| Crystal | Space group | System | Functional | Result |
|---|---|---|---|---|
| tetragonal Cu1 Mn1 | P4/mmm | fixed MnPd cell | PBEsol+DMFT | largest paramagnetic-state d-shell local moment at long times 3.829 Bohr magnetons; highest instantaneous on-site magnetic moment of the d electrons 3.913 Bohr magnetons |
| tetragonal C2 N1 V1 Zr2 | I4/mmm | fixed Zr$_{2}$TaC$_{2}$N cell | PBEsol+DMFT | largest paramagnetic-state d-shell local moment at long times 1.430 Bohr magnetons; highest instantaneous on-site magnetic moment of the d electrons 2.058 Bohr magnetons |
| C54 titanium disilicide | Fddd | - | PBEsol+DMFT | largest paramagnetic-state d-shell local moment at long times 0.054 Bohr magnetons; highest instantaneous on-site magnetic moment of the d electrons 1.638 Bohr magnetons; mass enhancement factor 1.095 |
| cubic Fe4 Pd1 Ti1 | F-43m | fixed ZrFe$_{4}$Pd cell | PBEsol+DMFT | largest paramagnetic-state d-shell local moment at long times 1.718 Bohr magnetons; highest instantaneous on-site magnetic moment of the d electrons 2.355 Bohr magnetons; mass enhancement factor 3.957 |
| monoclinic Co5 Ir1 | C2/m | - | PBEsol+DMFT | largest paramagnetic-state d-shell local moment at long times 0.712 Bohr magnetons; highest instantaneous on-site magnetic moment of the d electrons 1.611 Bohr magnetons; mass enhancement factor 1.983 |
| TiF | R-3m | +2% biaxial strain in the (0001) plane | PBEsol+DMFT | largest paramagnetic-state d-shell local moment at long times 0.078 Bohr magnetons; highest instantaneous on-site magnetic moment of the d electrons 1.553 Bohr magnetons; mass enhancement factor 1.257 |
| monoclinic C4 Ca3 Co1 | C2/m | - | PBEsol+DMFT | largest paramagnetic-state d-shell local moment at long times 0.422 Bohr magnetons; highest instantaneous on-site magnetic moment of the d electrons 1.373 Bohr magnetons; mass enhancement factor 1.791 |
| 2H-chromium disulfide | - | - | PBEsol+DMFT | largest paramagnetic-state d-shell local moment at long times 0.087 Bohr magnetons; highest instantaneous on-site magnetic moment of the d electrons 1.955 Bohr magnetons |